Simulation summary

an O vacancy with added H near the interface of amorphous HfO2 on amorphous InGaZnO4, 2.4 Å into the amorphous InGaZnO4 from interface 1 | HISS (remark: one site in one model; includes a wider rearrangement of the stack; not checked against measurements) | binding energy of H relative to a free H atom (positive if bound), charge state +1 before and after binding 2.86 eV
SiMe4 adsorbed on Ge(100)-(2×1), with one H on each dimer atom, coverage 0.78 per nm², intact | r2SCAN+rVV10 | total Bader charge summed over the adsorbate atoms, net of nuclear charge -0.02 e | VL shift upon adsorption -0.05 eV
surface decomposition of CH2CHCCH* to CHCHCCH* + H* on the Al termination of θ-CuAl2(001) | rev-vdW-DF2 (remark: not checked against measurements) | reaction energy for separately adsorbed reactants and products 0.48 eV
gas-phase reaction BiH3 + H2O → BiH2(OH) + H2 | ωB97M-V//PBE0-D3(BJ) (remark: not checked against measurements; the barrier from the reactants' complex may be much higher) | HTS − ΣH(separated reactants) at 298 K, one step 156.5 kJ/mol | Gibbs free energy of activation at 298 K and 1 bar (one step, relative to separated reactants) 195 kJ/mol | Gibbs free energy of activation at 500 K and 1 bar (one step, relative to separated reactants) 222 kJ/mol | Gibbs free energy of activation at 700 K and 1 bar (one step, relative to separated reactants) 247 kJ/mol
amorphous Si3N4 with 4.3 NH2 and 4.3 NH per nm², tetrakis(dimethylamido)hafnium adsorbed on a full inhibitor layer of HCOOH (bound by HCOOH + NH2* → CHO2* + NH3; 4.3 per nm²), less one molecule per cell,, 1.16 nm² cell | transition-state theory on r2SCAN+rVV10 (remark: not checked against measurements; one patch of a glass that a learned potential made; the slab has a lower form; with estimated vibrations) | Arrhenius activation energy for molecular desorption (250 °C) 1.08 eV | log10 of the pre-exponential factor for molecular desorption in s⁻¹ at 250 °C 22.8 | common logarithm of k_des in s⁻¹ for the molecularly adsorbed species leaving intact at 150 °C 9.9 | common logarithm of k_des in s⁻¹ for the molecularly adsorbed species leaving intact at 250 °C 12.3
Co at the Σ13 (431)[-111] symmetric tilt grain boundary in fcc Cu, one solute atom per 0.98 nm² | DFT-r2SCAN (remark: this method missed its lab check) | E_seg at the most favorable segregation site, relative to a substitutional site in bulk Cu (negative if bound) -0.05 eV
bcc Mo(110) / MnP-type PtSi(010) junction, listed from the bottom up, matched at 14:3 surface cells, strained by up to 2.1%, each crystal's close-packed rows turned from the last one's by 6° | PBEsol + Landauer transport (remark: the same calculation in r2SCAN missed its lab check on sharp joins of pure metals; an idealized interface) | resistance-area product 2.35 fΩ m² | electron reflection coefficient R (mean), bottom Mo side incidence 78.5 % | average reflection probability of electrons arriving from the overlying PtSi 40.5 % | Landauer conductance per unit area 0.2534 ×10¹⁵ S/m²
TeZn (F-43m, No. 216), iron on a zinc site at a coherent twin boundary (CTB) on (111), a rotation twin, charge +1 | HSE06 on r2SCAN geometries (remark: not checked against measurements) | dopant segregation energy at the site closest to the fault plane, taken from the side of the polar fault with the lower dopant energy, negative values meaning segregation is favored -0.005 eV
C (Fd-3m, No. 227), B_C at the 90° Shockley partial, Burgers vector 1/6⟨112⟩, line along ⟨110⟩, glide plane (111), core structure: glide set, with the double-period reconstruction, one defect per 10.1 Å of line | HSE06 on r2SCAN geometries (remark: the same calculation in r2SCAN missed its lab check in Si) | dislocation binding energy of the defect with charge -1, positive if attractive 0.92 eV
electron-impact ion-pair formation from gas-phase SiH2ClBr giving SiHClBr⁺ and H⁻ | CCSD(T)//ωB97X-D3(BJ) (remark: not checked against measurements) | thermodynamic threshold energy at 0 K 10.84 eV
bare TiN(100), inhibitor layer of trimethoxy(propyl)silane (bound by Si(nPr)(OMe)3 → SiC5H13O2* + CH3O*), 1.78 nm² cell | RPBE//r2SCAN+rVV10 (remark: r2SCAN+rVV10 missed its lab check on layers' densities and losses; its electronic state is in doubt) | θ_sat, until sites run out or further molecules gain over 0.5 eV less than the first 1.1 molecules per nm²
amorphous In-Zn mixed oxide with a molar In-to-Zn ratio of 1:1, O atom (bonded to 1 In and 3 Zn; 3.27 Å from the defect) at an O vacancy holding one H (charge +1; as H on metal; the missing O was bonded to 4 In; nearest metals In at 2.1 Å, In at 2.2 Å, In at 2.2 Å, In at 2.4 Å and Zn at 3.5 Å) | DFT-r2SCAN (remark: not checked against measurements; a learned potential made the glass; without the cell's charged background, about 0.2 eV higher per unit of positive charge; with the core hole its sign may differ) | initial-state contribution to the O 1s binding energy shift from the average over O atoms in the defect-free film -0.01 eV | defect-induced initial-state shift in the O 1s binding energy of the same atom -0.01 eV
electron-impact ion-pair formation from gas-phase MnH(CO) giving Mn(CO)⁺ and H⁻ | B2GP-PLYP-D3(BJ)//ωB97X-D3(BJ) (remark: not checked against measurements; spin-contaminated) | thermodynamic threshold energy at 0 K 8.20 eV
Al7GaN8 (Cm, No. 8), S(N) center, an ordered alloy, on the 4b site with 4 Al neighbours at a mean 1.89 Å | DFT-HSE06 (remark: a lower state may be missing; this method missed its lab check) | highest stable charge q 1 e | lowest stable charge state q 0.00 e
gas-phase reaction Hhfac → CF3CCC(CF3)O + H2O, Hhfac: hexafluoroacetylacetone (enol), hfac: hexafluoroacetylacetonate | RPBE//PBE0-D3(BJ) (remark: the same calculation in ωB97M-V missed its lab check on main-group barriers) | activation enthalpy ΔH‡ at 298 K, one step 331.2 kJ/mol
the gas-phase dissociative ionization e⁻ + In(CF3)3 → In(CF3)2⁺ + CF3 + 2 e⁻ | r2SCAN-D4//ωB97X-D3(BJ) (remark: not checked against measurements) | thermodynamic threshold energy at 0 K 9.74 eV
Si (Fd-3m, No. 227), Bi_Si at the 30° Shockley partial, Burgers vector 1/6⟨112⟩, line along ⟨110⟩, glide plane (111), core structure: glide set, with its core atoms paired along the line, one defect per 15.4 Å of line | DFT-r2SCAN (remark: this method missed its lab check) | Eb to the dislocation (Eb > 0 attractive), EF − E_VBM = 0.14 eV 0.33 eV | Eb to the dislocation (Eb > 0 attractive), EF − E_VBM = 0.73 eV 0.46 eV
the aqueous equilibrium [RuOF3(OH)(H2O)] + HF ⇌ [RuOF4(H2O)] + H2O | PBE0-D3(BJ)/SMD//B3LYP-D4 with 12 explicit outer waters (remark: not checked against measurements, and ωB97M-V/SMD's mean absolute error on binding constants is 1.8 log units; a closed shell was kept, though an open one is lower; spin-contaminated) | decimal logarithm of the equilibrium constant K at 25 °C -7.0
freestanding ZrO2 membrane with (011) faces and 8 cation layers, derived from the polar oIII polymorph (Pca2_1), polar axis c, with 2 × (O replaced by 2 F) on each face per 38 Å² cell | r2SCAN+rVV10 (remark: not checked against measurements; includes the effect of the field from its faces' net charge; it may have no barrier to the lower form; rough, as the bare film leaves this phase; only metastable) | reaction energy ΔEr of the pristine film with HF, releasing H2O, per O replaced by 2 F (negative if favourable) -2.052 eV
rhombohedral FOY, N(F) center | DFT-HSE06 | r_min(N–O), charge state q = +1 1.39 angstrom | off-centre displacement of the N atom at charge +1 1.24 angstrom | r_min(N–Y), charge state q = -1 2.33 angstrom | off-centre displacement of the N atom at charge -1 0.02 angstrom | r_min(N–Y), charge state q = -2 2.21 angstrom | off-centre displacement of the N atom at charge -2 0.04 angstrom
a shorted capacitor of tetragonal (P4mm) KNbO3 (001) between Ag(001) electrodes, 17 cation planes thick, ending in NbO2, fcc Ag strained to fit the film, abrupt single-domain model, polarity named as it started | r2SCAN+rVV10 (remark: not checked against measurements; the film lost most of its polarization as it relaxed) | out-of-plane strain at the film center relative to bulk with the same in-plane lattice parameters -0.8 %
Si0.5Ge0.5(100)-(2×1) with one H per dimer atom, etch step (*Si)2(*SiH)GeH + HF(g) → (*Si)(*SiH)GeHF + *SiH (HF breaking the Ge-Si back bond), at a site where one Ge atom starts bonded to H at 1.54, Si at 2.40, Si at 2.41, Si at 2.44 Å, 1.22 nm² cell | transition-state theory on HSE06-D3(BJ)//r2SCAN+rVV10 (remark: r2SCAN+rVV10 missed its lab check on barriers; a lower path may exist; one random arrangement of the alloy) | log10 of the pseudo-first-order rate constant in s⁻¹ per free site, from the gas at 1 Torr and 25 °C -25.5 | log10 of the pseudo-first-order rate constant in s⁻¹ per free site, from the gas at 1 Torr and 250 °C -13.2 | log10 of the pseudo-first-order rate constant in s⁻¹ per free site, from the gas at 1 Torr and 600 °C -6.5 | log10 of the rate constant (s⁻¹) from the adsorbed state at 25 °C -19.3 | log10 of the rate constant (s⁻¹) from the adsorbed state at 250 °C -5.9
tetragonal perovskite BaO3Ti, Y(Ba) center | DD-RSH-CAM (remark: the perfect host is probably unstable at 0 K) | r_min(Y–O), charge state q = +1 2.25 angstrom | off-centre displacement of the Y atom at charge +1 0.58 angstrom | r_min(Y–O), charge state q = 0 2.24 angstrom | off-centre displacement of the Y atom at charge 0 0.59 angstrom
clean AlN(10-10) with adsorbed TiCl4, coverage 1.08 per nm², intact | r2SCAN+rVV10 (remark: not checked against measurements; partly dissociated, with a bond stretched by over 18%) | binding energy to the surface (negative if bound) -4.75 eV